Formula; System; Theory; Remark; Segregation energy from its most stable site in bulk Ru (negative if bound) (most stable site) [eV]
hcp Ru (101̄2)[12̄10] symmetrical tilt grain boundary containing Cu; solute concentration per unit boundary area: 1.46 nm⁻²; r2SCAN meta-GGA; this method missed its lab check; -0.57